DFT results

Formula  Case  Theory  Remark  ¹¹⁵In hyperfine tensor average (Axx + Ayy + Azz)/3 [MHz]  ¹¹⁵In hyperfine interaction along the principal axis of weakest coupling [MHz]  Second-strongest principal hyperfine coupling to the indium-115 nucleus [MHz]  Largest-magnitude eigenvalue of the In-115 hyperfine matrix [MHz]
a-InGaZnO₄ cooled at a rate of 270 × 10¹² K/s  In atom (neighbours O at 2.02, 2.03, 2.08, 2.29 and 2.44 Å; nearest metal In at 3.17 Å; 4.91 Å from the defect) at an O vacancy (charge +1; the missing O was bonded to 2 In, 1 Ga and 1 Zn; nearest metals In at 1.9 Å, Zn at 2.3 Å, In at 2.8 Å, Ga at 3.3 Å and Ga at 3.4 Å)  LAK on r2SCAN geometries  not checked against measurements; a learned potential made the glass; it may ionize in a larger cell; the isotropic part lacks core polarization; this form is never the stable one in HSE06  120  118  118  125